{"formula": "Cd₂Mg₂STe₃", "sg": "Pmm2, No. 25", "case": "Ga replacing Cd (Ga_Cd) (next to 4 Te), 1-in-8 replacement", "xc": "r2SCAN+D3(BJ)", "remark": "doubtful: it includes the strain energy of another functional's geometry", "substitution energy [eV]": 1.16}
{"formula": "ordered Mo₀.₅W₀.₅N", "sg": "P3m1, No. 156", "case": "In replacing W (In_W) (site 1 of 2), 1-in-8 replacement", "xc": "PET-OMat-S (machine-learned potential)", "substitution energy [eV]": 3.83}
{"formula": "β-Y₂Si₂O₇", "case": "Ti replacing Y (Ti_Y), 1-in-8 replacement", "xc": "DFT-r2SCAN", "substitution energy [eV]": 2.76}
{"formula": "Hf4InAlC2", "sg": "P-6m2", "case": "Cd substituting for In, 1 in 4", "xc": "SevenNet-l3i5 (machine-learned potential)", "substitution energy [eV]": 0.53}
{"formula": "AlIn₂As₃", "sg": "I4̄m2, No. 119", "case": "P replacing As (P_As) (next to 2 Al and 2 In), 1-in-15 replacement", "xc": "PBE+D3", "remark": "doubtful: it includes the strain energy of another functional's geometry", "substitution energy [eV]": -0.07}
{"formula": "MoTiN₂", "sg": "P3̄m1, No. 164", "case": "C replacing N (C_N), 1-in-18 replacement", "xc": "PET-MAD-S 1.6 (machine-learned potential)", "substitution energy [eV]": 1.52}
{"formula": "GaInZn₃O₆", "sg": "R3m, No. 160", "case": "Cd replacing In (Cd_In), 1-in-4 replacement", "xc": "DFT-r2SCAN", "substitution energy [eV]": 3.09}
{"formula": "TiHfC", "sg": "Cmmm, No. 65", "case": "vanadium replacing Ti, 1-in-8 replacement", "xc": "DFT-PBEsol", "substitution energy [eV]": 0.32}
{"formula": "Al₃NPAs", "sg": "Imm2, No. 44", "case": "Sn replacing Al (Sn_Al) (site 1 of 3), 1-in-15 replacement", "xc": "PBEsol+D3(BJ)", "remark": "doubtful: it includes the strain energy of another functional's geometry", "substitution energy [eV]": 1.52}
{"formula": "Co₃Nb", "sg": "P6₃/mmc, No. 194", "case": "Ti replacing Nb (Ti_Nb), 1-in-6 replacement", "xc": "SevenNet-l3i5 (machine-learned potential)", "substitution energy [eV]": -0.40}
{"formula": "Zn₂MgTe₃", "sg": "Imm2, No. 44", "case": "Bi replacing Zn (Bi_Zn), 1-in-10 replacement", "xc": "DFT-PBEsol", "substitution energy [eV]": 2.06}
{"formula": "NiCo₃Si₈", "sg": "Fmmm, No. 69", "case": "Ru replacing Co (Ru_Co) (site 2 of 2), 1-in-6 replacement", "xc": "PET-OMat-S (machine-learned potential)", "substitution energy [eV]": 0.73}
{"formula": "cubic SnBaO₃", "sg": "Pm3̄m, No. 221", "case": "Sb replacing Sn (Sb_Sn), 1-in-8 replacement", "xc": "PET-MAD-S 1.6 (machine-learned potential)", "substitution energy [eV]": 0.41}
{"formula": "NiNbSi", "sg": "F4̄3m, No. 216", "case": "Fe replacing Nb (Fe_Nb), 1-in-8 replacement", "xc": "DFT-PBEsol", "substitution energy [eV]": 0.55}
{"formula": "Ge₂Si", "sg": "P3m1, No. 156", "case": "Al replacing Si (Al_Si) (site 1 of 2), +4.5% biaxial strain in the (0001) plane (cubic {111}), 1 in 8 substituted", "xc": "rSCAN", "remark": "doubtful: it includes the strain energy of another functional's geometry", "substitution energy [eV]": 0.17}
{"formula": "Si₂CGe", "sg": "P3m1, No. 156", "case": "Sb replacing Ge (Sb_Ge), 1-in-9 replacement", "xc": "DFT-r2SCAN", "substitution energy [eV]": 1.85}
{"formula": "VSSe", "sg": "P6₃mc, No. 186", "case": "Cl replacing S (Cl_S), 1-in-8 replacement", "xc": "MACE-MPA-0 (machine-learned potential)", "remark": "doubtful: it includes the strain energy of another functional's geometry", "substitution energy [eV]": -0.98}
{"formula": "Ge₅Si", "sg": "Cm, No. 8", "case": "Sb replacing Ge (Sb_Ge) (next to 2 Ge and 2 Si), +1% biaxial strain in the (001) plane, 1/25 doping", "xc": "DFT-PBE", "remark": "doubtful: it includes the strain energy of another functional's geometry", "substitution energy [eV]": 0.90}
{"formula": "Al₄Ga₂As₂PSb₃", "sg": "Pm, No. 6", "case": "Sn replacing Ga (Sn_Ga) (next to 1 As, 1 P and 2 Sb), 1-in-4 replacement", "xc": "DFT-PBE", "remark": "doubtful: it includes the strain energy of another functional's geometry", "substitution energy [eV]": 1.07}
{"formula": "chalcostibite CuSbS₂", "case": "Sn replacing Sb (Sn_Sb), 1-in-8 replacement", "xc": "PET-MAD-S 1.6 (machine-learned potential)", "substitution energy [eV]": -0.33}
{"formula": "cubic La2O3", "sg": "Ia-3", "case": "Ti substituting for La (site 2 of 2), 1 in 16", "xc": "DFT-PBE", "substitution energy [eV]": 2.84}
{"formula": "Ti₂PbSrO₆", "sg": "I4mm, No. 107", "case": "Ag replacing Pb (Ag_Pb), 1-in-4 replacement", "xc": "AM05", "remark": "doubtful: it includes the strain energy of another functional's geometry", "substitution energy [eV]": 3.98}
{"formula": "ZnO", "sg": "P42/mnm", "case": "N substituting for O, 1 in 16", "xc": "DFT-PBEsol", "substitution energy [eV]": 4.43}
{"formula": "SnSi₅", "sg": "P2/m, No. 10", "case": "Bi replacing Sn (Bi_Sn), 1-in-4 replacement", "xc": "RPBE", "remark": "doubtful: it includes the strain energy of another functional's geometry", "substitution energy [eV]": 0.95}